First-principles data

| Compound | Space group | Method | Colour CIELAB (L*) | Colour CIELAB (a*) | Colour CIELAB (b*) | Colour CIELAB (C*) |
|---|---|---|---|---|---|---|
| Hf₃AgN | No. 63 | r2SCAN meta-GGA | 78 | -5 | 6 | 8 |